Calculations on the ZnxMg1−xSe (x = 0.9375)/MgS heterojunction (substrate: GaAs(001)) with HSE06 with spin–orbit coupling yield a CBM of MgS relative to Zn0.9375Mg0.0625Se of 0.558 eV, a VBM of Zn0.9375Mg0.0625Se relative to MgS of 1.61 eV, a calculated band gap Eg of Zn0.9375Mg0.0625Se of 2.37 eV and a calculated band gap Eg of MgS of 4.53 eV.
With a dielectric-dependent hybrid with spin–orbit coupling, we obtain for the PbTiO3/CaSnO3 heterojunction (substrate: LaAl0.5Ga0.5O3(001)) (remark: this method failed a lab check: barrier for electrons) a CBM of CaSnO3 relative to PbTiO3 of 1.06 eV.
Calculations on P63/mmc Ti(10-11) on Fm-3m Li2S(110), fit 3 with r2SCAN+rVV10 (remark: this method failed a lab check: work of separation) yield a work of separation of 1.44 J m⁻².
With r2SCAN+rVV10 with HSE06 band edges, we obtain for the β-In2S3(001)/tetragonal BaMoO4(001) interface a VBM of In2S3 relative to BaMoO4 of 2.28 eV and a CBM of In2S3 relative to BaMoO4 of -1.32 eV.
Calculations on Ama2 Sr2SnS4(010) on P63mc CdS(11-20) with r2SCAN+rVV10 yield a work of separation of 0.511 J m⁻², a smallest cross-interface atomic separation of 2.59 Å and a dipole-induced potential shift at the interface of -1.44 eV.
With DFT (r2SCAN), we obtain for the Al0.5B0.5O0.91N0.39/GaN heterojunction (remark: a learned potential made the glass) a dielectric film density of 2.32 g/cm³ and an optical permittivity of the dielectric of 2.66.
Calculations on cubic NbN(100) grown on hexagonal Dy(0001), fit 2 with r2SCAN+rVV10 yield a work of separation of 2.90 J m⁻², a smallest cross-interface atomic separation of 2.29 Å and a ΔΦ (NbN relative to Dy) of -0.330 eV.
With r2SCAN+rVV10 with HSE06 band edges, we obtain for the cubic NaBr(100)/rock-salt NiO(100) interface a VBM of NaBr relative to NiO of -1.56 eV and a CBM of NaBr relative to NiO of -0.852 eV.
Calculations on SiO2(101) [P41212] contacted by fcc Au(111) with r2SCAN+rVV10 with HSE06 band edges (remark: this method failed a lab check: a barrier's change between two metals on one substrate) yield a Schottky barrier height for electrons of 3.77 eV and a Schottky barrier height for holes of 3.79 eV. Measurements on Au on SiO2 (amorphous) find a Schottky barrier for electrons of 4.1 eV (film, photoresponse).
With HSE06 with spin–orbit coupling, we obtain for GaAs/Al0.6875Ga0.3125As on GaAs(001) a CBM of Al0.6875Ga0.3125As relative to GaAs of 0.253 eV, a VBM of GaAs relative to Al0.6875Ga0.3125As of 0.397 eV, a calculated band gap Eg of GaAs of 1.30 eV and a calculated band gap Eg of Al0.6875Ga0.3125As of 1.95 eV.
Calculations on KY4CoNi2C9 [Pmn21, No. 31] with DFT (r2SCAN) yield a relative mass increase Δm/m0 for the first Mg uptake step of 52.5 %.
With a dielectric-dependent hybrid with spin–orbit coupling, we obtain for the CaSnxGe1−xO3 (x = 0.5)/PbTiO3 heterojunction (substrate: LaAl0.5Ga0.5O3(001)) (remark: this method failed a lab check: barrier for electrons) a CBM of PbTiO3 relative to CaSn0.5Ge0.5O3 of -0.693 eV.
Calculations on GaAs0.375Sb0.625/AlAs on In0.175Ga0.825As(001) with HSE06 with spin–orbit coupling yield a CBM of AlAs relative to GaAs0.375Sb0.625 of -0.107 eV, a VBM of GaAs0.375Sb0.625 relative to AlAs of 1.28 eV, a calculated band gap Eg of GaAs0.375Sb0.625 of 0.728 eV and a calculated band gap Eg of AlAs of 1.90 eV.
Calculations on the YF3(010)–Y(0001) interface with r2SCAN+rVV10 with HSE06 band edges yield a Schottky barrier height for electrons of 2.62 eV.
Calculations on ordered Ge0.2Si0.8C [Cmc21, No. 36] (partner: Ag(111)) with r2SCAN+rVV10 yield an interfacial adhesion work W_adh with Ag(111) at the r²SCAN+rVV10 level of 1.73 J m⁻², a r2SCAN+rVV10 wetting ratio with Ag(111) of 0.74 and an interface energy with Ag(111) (r2SCAN+rVV10) of 2.36 J m⁻².
With r2SCAN+rVV10, we obtain for cubic KCl(110) grown on orthorhombic FeSe2(101) a work of separation of 0.281 J m⁻², a smallest cross-interface atomic separation of 2.51 Å and a dipole-induced potential shift at the interface of -0.951 eV.
Calculations on Fm-3m Ca(100) on I4/mmm NbPd3(001) with r2SCAN+rVV10 yield a work of separation of 2.57 J m⁻², a smallest cross-interface atomic separation of 2.90 Å and a ΔΦ (Ca relative to NbPd3) of -1.53 eV.
With r2SCAN+rVV10, we obtain for γ-Li3PO4(101) grown on cubic GaN(111)A a work of separation of 1.75 J m⁻², a smallest cross-interface atomic separation of 1.84 Å and a dipole-induced potential shift at the interface of -0.430 eV.
With r2SCAN+rVV10 with HSE06 band edges, we obtain for Fm-3m SrO(100) on R-3 ZnTiO3(0001) a VBM of SrO relative to ZnTiO3 of 1.78 eV and a CBM of SrO relative to ZnTiO3 of 1.79 eV.
Calculations on the cubic CuBr(110)/orthorhombic LaGaO3(100) interface with r2SCAN+rVV10 with HSE06 band edges yield a VBM of CuBr relative to LaGaO3 of 2.65 eV and a CBM of CuBr relative to LaGaO3 of -0.667 eV.
Calculations on cubic Laves phase ZrW2(110) grown on cubic ZnS(110) with r2SCAN+rVV10 (remark: this method failed a lab check: work of separation) yield a work of separation of 2.74 J m⁻².
Calculations on Pnma Co2Si(100) on Fd-3m C(100) with r2SCAN+rVV10 yield a smallest cross-interface atomic separation of 1.89 Å and a dipole-induced potential shift at the interface of -1.36 eV.
With r2SCAN+rVV10, we obtain for tetragonal Zr3GeO8(001) grown on monoclinic BiVO4(010) a work of separation of 2.11 J m⁻², a smallest cross-interface atomic separation of 2.21 Å and a dipole-induced potential shift at the interface of -0.154 eV.
Calculations on Be2HfF8 [P-4n2, No. 118] with DFT (r2SCAN) yield a mean atomic volume of 12.2 A^3/atom.
Calculations on Mn7C3 [Pnma, No. 62] with DFT (r2SCAN) yield a magnetic moment per atom of 0.00 μB per atom.
With DFT (r2SCAN), we obtain for Tc4N(1 0 1) surface [P2/m, No. 10] a γ_surf of 2.29 J m⁻².
With r2SCAN with HSE06 band edges, we obtain for a film of Pd3Al on ZrO2 (remark: a learned potential made the glass; doubtful) a Schottky barrier height for holes of 3.50 eV.
With r2SCAN+rVV10, we obtain for the HfSiO4(101)–Rh(001) interface (remark: this method failed a lab check: a work of adhesion's change between two substrates) a work of separation of 1.87 J m⁻², a W_adh (upper limit 2 × metal surface energy) of 1.87 J m⁻² and a θc of 113 deg.
Calculations on hexagonal CdSe(10-10) grown on cubic CdTe(110) with r2SCAN+rVV10 yield a work of separation of 0.259 J m⁻², a smallest cross-interface atomic separation of 2.79 Å and a dipole-induced potential shift at the interface of 0.321 eV.
Calculations on monolayer MoSSe (Se side down) on TiTe2 with r2SCAN+rVV10 yield a rigid work of separation of 0.277 J m⁻², an interlayer distance of 3.63 Å, a contact work function of 5.03 eV and a sheet-induced vacuum level shift of 0.660 eV.
With r2SCAN+rVV10 with HSE06 band edges, we obtain for orthorhombic AlGaN2(010) [wurtzite (10-10)] contacted by β-Ta2N(0001), fit 2 (remark: this method failed a lab check: a barrier's change between two metals on one substrate) a Schottky barrier height for electrons of 1.83 eV and a Schottky barrier height for holes of 2.56 eV.
With r2SCAN+rVV10 with HSE06 band edges, we obtain for cubic NaBr(100) contacted by fcc Cu(111), fit 2 (remark: this method failed a lab check: a barrier's change between two metals on one substrate) a Schottky barrier height for electrons of 2.23 eV and a Schottky barrier height for holes of 3.11 eV.